DFT results

crystal, symmetry, functional, remark, result
BaSeO4, I41/amd, DFT-PBEsol, -, minimum optical phonon frequency ω_min at the Γ point (imaginary modes negative) 63.59 cm-1
FeSi2, I4/mcm, OFR2, not the ground state, magnetic moment 0.33 Bohr magnetons per atom
Sr2TlInCl6, R3, MACE-MPA-0 (machine-learned potential), -, single-crystal elastic constant C44 9.09 GPa; highest Γ-point phonon frequency of the simulation cell 215.3 cm-1; Poisson's ratio (Hill) 0.340; longitudinal sound velocity vl (polycrystalline) 2.852 km s⁻¹; polycrystalline transverse sound velocity 1.405 km s⁻¹; Debye characteristic temperature from elastic data 143.3 K
SrPbHg2O2S2, "P3m1, #156", r²SCAN+rVV10, -, formation energy from the elements -1.14 eV per atom